a-InGaZnO₄ at a low density of 5.53 g/cm³, Zn atom (bonded to 4 O; 3.42 Å from the defect) at an O vacancy holding one H (charge +1; as H on metal; the missing O was bonded to 3 In and 1 Ga; nearest metals Ga at 1.9 Å, In at 2.3 Å, In at 2.4 Å, In at 2.5 Å and In at 3.0 Å) by r²SCAN (remark: not checked against measurements; a learned potential made the glass; without the cell's charged background, about 0.2 eV higher per unit of positive charge; with the core hole its sign may differ) → initial-state Zn 1s binding-energy shift (relative to its element's mean in the defect-free film) -0.04 eV, initial-state Zn 1s binding-energy shift (relative to the same atom without the defect) 0.04 eV